Ba2Pd(AsO4)2 (space group C2/m) was studied in r2SCAN, where its average frequency weighted by the Ba partial VDOS equals 97 cm⁻¹, its average frequency weighted by the Pd partial VDOS equals 191 cm⁻¹, its average frequency weighted by the As partial VDOS equals 324 cm⁻¹ and its average frequency weighted by the O partial VDOS equals 441 cm⁻¹.

C3H5LiO2 (space group P21/c) was studied in r2SCAN+rVV10, where its average frequency weighted by the Li partial VDOS equals 435 cm⁻¹, its average frequency weighted by the H partial VDOS equals 1634 cm⁻¹, its average frequency weighted by the C partial VDOS equals 830 cm⁻¹ and its average frequency weighted by the O partial VDOS equals 497 cm⁻¹.

Ag3MnF8 (silver manganese fluoride) (space group R-3) was studied in r2SCAN+U, where its average frequency weighted by the Ag partial VDOS equals 100 cm⁻¹, its average frequency weighted by the Mn partial VDOS equals 366 cm⁻¹ and its average frequency weighted by the F partial VDOS equals 270 cm⁻¹.

Within r2SCAN+rVV10, AsP3 (space group Pm) is found to have an average frequency weighted by the As partial VDOS of 156 cm⁻¹ and an average frequency weighted by the P partial VDOS of 257 cm⁻¹.

Within r2SCAN+U, LiMnO(AsO4) (space group P-1) is found to have an average frequency weighted by the Li partial VDOS of 314 cm⁻¹, an average frequency weighted by the Mn partial VDOS of 339 cm⁻¹, an average frequency weighted by the As partial VDOS of 327 cm⁻¹ and an average frequency weighted by the O partial VDOS of 480 cm⁻¹.

Within r2SCAN, monoclinic libethenite (Cu2(PO4)(OH)) is found to have an average frequency weighted by the Cu partial VDOS of 191 cm⁻¹, an average frequency weighted by the H partial VDOS of 1706 cm⁻¹, an average frequency weighted by the P partial VDOS of 626 cm⁻¹ and an average frequency weighted by the O partial VDOS of 498 cm⁻¹.

Rb2WCl6 (rubidium tungsten chloride) (space group C2/m) was studied in r2SCAN+U+rVV10, where its average frequency weighted by the Rb partial VDOS equals 63 cm⁻¹, its average frequency weighted by the W partial VDOS equals 132 cm⁻¹ and its average frequency weighted by the Cl partial VDOS equals 170 cm⁻¹.

Within r2SCAN+U, LaCoB3O7 (space group Cmme) is found to have an average frequency weighted by the La partial VDOS of 126 cm⁻¹, an average frequency weighted by the Co partial VDOS of 235 cm⁻¹, an average frequency weighted by the B partial VDOS of 824 cm⁻¹ and an average frequency weighted by the O partial VDOS of 556 cm⁻¹.

Within r2SCAN+U, BaMnAsO6 (space group P312) is found to have an average frequency weighted by the Ba partial VDOS of 88 cm⁻¹, an average frequency weighted by the Mn partial VDOS of 309 cm⁻¹, an average frequency weighted by the As partial VDOS of 251 cm⁻¹ and an average frequency weighted by the O partial VDOS of 439 cm⁻¹.

YAgSeS (space group Cmm2) was studied in r2SCAN, where its average frequency weighted by the Ag partial VDOS equals 71 cm⁻¹, its average frequency weighted by the Y partial VDOS equals 133 cm⁻¹, its average frequency weighted by the Se partial VDOS equals 140 cm⁻¹ and its average frequency weighted by the S partial VDOS equals 219 cm⁻¹.

chalcopyrite ZnSiP2 (space group I-42d) was studied in r2SCAN, where its average frequency weighted by the Zn partial VDOS equals 156 cm⁻¹, its average frequency weighted by the Si partial VDOS equals 359 cm⁻¹ and its average frequency weighted by the P partial VDOS equals 320 cm⁻¹.

Within r2SCAN, La2MnZrS6 (lanthanum manganese zirconium sulfide) (space group P21/c) is found to have an average frequency weighted by the La partial VDOS of 99 cm⁻¹, an average frequency weighted by the Mn partial VDOS of 136 cm⁻¹, an average frequency weighted by the Zr partial VDOS of 160 cm⁻¹ and an average frequency weighted by the S partial VDOS of 221 cm⁻¹.

Within r2SCAN+rVV10, PdF5 (space group C2/c) is found to have an average frequency weighted by the Pd partial VDOS of 270 cm⁻¹ and an average frequency weighted by the F partial VDOS of 326 cm⁻¹.

Within r2SCAN, Ca2Ru3O8 (space group C2/m) is found to have an average frequency weighted by the Ca partial VDOS of 220 cm⁻¹, an average frequency weighted by the Ru partial VDOS of 235 cm⁻¹ and an average frequency weighted by the O partial VDOS of 439 cm⁻¹.

Cs2Cu2TiSe4 (cesium copper titanium selenide) (space group P42/mcm) was studied in r2SCAN+rVV10, where its average frequency weighted by the Cs partial VDOS equals 63 cm⁻¹, its average frequency weighted by the Cu partial VDOS equals 122 cm⁻¹, its average frequency weighted by the Ti partial VDOS equals 288 cm⁻¹ and its average frequency weighted by the Se partial VDOS equals 144 cm⁻¹.

Within r2SCAN+U, BaCoRhO6 (space group P1) is found to have a first moment of the normalized phonon density of states of 364 cm⁻¹, a Debye temperature Θ_D based on the mean phonon frequency ⟨ω⟩ of 697 K, a largest phonon band gap of 91 cm⁻¹, a zero-point vibrational energy of 67.6 meV per atom and a constant-volume specific heat capacity at 298 K of 0.428 J/(g K).

Within r2SCAN, Sm3TaO7 (space group C2221) is found to have an average frequency weighted by the Sm partial VDOS of 139 cm⁻¹, an average frequency weighted by the Ta partial VDOS of 177 cm⁻¹ and an average frequency weighted by the O partial VDOS of 415 cm⁻¹.

Ca3Sn2S7 (space group P63) was studied in r2SCAN+rVV10, where its average frequency weighted by the Ca partial VDOS equals 174 cm⁻¹, its average frequency weighted by the Sn partial VDOS equals 143 cm⁻¹ and its average frequency weighted by the S partial VDOS equals 226 cm⁻¹.

Sr5Ga2N4 (strontium gallium nitride) (space group Cmce) was studied in r2SCAN, where its average frequency weighted by the Sr partial VDOS equals 126 cm⁻¹, its average frequency weighted by the Ga partial VDOS equals 157 cm⁻¹ and its average frequency weighted by the N partial VDOS equals 369 cm⁻¹.

In2W3O12 (space group Pbcn) was studied in r2SCAN, where its average frequency weighted by the In partial VDOS equals 179 cm⁻¹, its average frequency weighted by the W partial VDOS equals 206 cm⁻¹ and its average frequency weighted by the O partial VDOS equals 450 cm⁻¹.

K2Mn3V2O8(CO3) (space group P63/m) was studied in r2SCAN+U, where its average frequency weighted by the K partial VDOS equals 130 cm⁻¹, its average frequency weighted by the Mn partial VDOS equals 190 cm⁻¹, its average frequency weighted by the V partial VDOS equals 416 cm⁻¹, its average frequency weighted by the C partial VDOS equals 1003 cm⁻¹ and its average frequency weighted by the O partial VDOS equals 436 cm⁻¹.

Within r2SCAN, CuRhAsO6 (space group P-31c) is found to have an average frequency weighted by the Cu partial VDOS of 176 cm⁻¹, an average frequency weighted by the Rh partial VDOS of 273 cm⁻¹, an average frequency weighted by the As partial VDOS of 260 cm⁻¹ and an average frequency weighted by the O partial VDOS of 469 cm⁻¹.

TaMnP (tantalum manganese phosphide) (space group Pnma) was studied in r2SCAN, where its average frequency weighted by the Ta partial VDOS equals 128 cm⁻¹, its average frequency weighted by the Mn partial VDOS equals 238 cm⁻¹ and its average frequency weighted by the P partial VDOS equals 354 cm⁻¹.

Within r2SCAN+rVV10, Cs2AgCl3 (cesium silver chloride) (space group Pnma) is found to have an average frequency weighted by the Cs partial VDOS of 59 cm⁻¹, an average frequency weighted by the Ag partial VDOS of 68 cm⁻¹ and an average frequency weighted by the Cl partial VDOS of 135 cm⁻¹.

Within r2SCAN+rVV10, Cu2HgSnTe2S2 (space group Fmm2) is found to have an average frequency weighted by the Cu partial VDOS of 114 cm⁻¹, an average frequency weighted by the Hg partial VDOS of 57 cm⁻¹, an average frequency weighted by the Sn partial VDOS of 132 cm⁻¹, an average frequency weighted by the Te partial VDOS of 118 cm⁻¹ and an average frequency weighted by the S partial VDOS of 234 cm⁻¹.

Within r2SCAN, HfZr2Ni4Bi2Sb2 (space group I-42m) is found to have an average frequency weighted by the Hf partial VDOS of 126 cm⁻¹, an average frequency weighted by the Zr partial VDOS of 178 cm⁻¹, an average frequency weighted by the Ni partial VDOS of 193 cm⁻¹, an average frequency weighted by the Bi partial VDOS of 109 cm⁻¹ and an average frequency weighted by the Sb partial VDOS of 138 cm⁻¹.

Within r2SCAN, Dy3TaO7 (space group C2221) is found to have an average frequency weighted by the Dy partial VDOS of 135 cm⁻¹, an average frequency weighted by the Ta partial VDOS of 182 cm⁻¹ and an average frequency weighted by the O partial VDOS of 429 cm⁻¹.

Within r2SCAN, Rb2Tl2PdO6 (rubidium thallium palladium oxide) (space group C2/m) is found to have an average frequency weighted by the Rb partial VDOS of 93 cm⁻¹, an average frequency weighted by the Tl partial VDOS of 109 cm⁻¹, an average frequency weighted by the Pd partial VDOS of 258 cm⁻¹ and an average frequency weighted by the O partial VDOS of 389 cm⁻¹.

Within r2SCAN+U, MnTi(PO4)2 (space group P21/m) is found to have an average frequency weighted by the Mn partial VDOS of 188 cm⁻¹, an average frequency weighted by the Ti partial VDOS of 335 cm⁻¹, an average frequency weighted by the P partial VDOS of 632 cm⁻¹ and an average frequency weighted by the O partial VDOS of 514 cm⁻¹.

Within r2SCAN, Ca3Rh(CN)3 (space group P63/m) is found to have an average frequency weighted by the Ca partial VDOS of 175 cm⁻¹, an average frequency weighted by the Rh partial VDOS of 188 cm⁻¹, an average frequency weighted by the C partial VDOS of 701 cm⁻¹ and an average frequency weighted by the N partial VDOS of 509 cm⁻¹.

Rb2MnF6 (space group P63mc) was studied in r2SCAN+U, where its average frequency weighted by the Rb partial VDOS equals 81 cm⁻¹, its average frequency weighted by the Mn partial VDOS equals 383 cm⁻¹ and its average frequency weighted by the F partial VDOS equals 301 cm⁻¹.

Within r2SCAN+rVV10, MgMnGa4Se8 (magnesium manganese gallium selenide) (space group C2) is found to have an average frequency weighted by the Mg partial VDOS of 251 cm⁻¹, an average frequency weighted by the Mn partial VDOS of 163 cm⁻¹, an average frequency weighted by the Ga partial VDOS of 177 cm⁻¹ and an average frequency weighted by the Se partial VDOS of 149 cm⁻¹.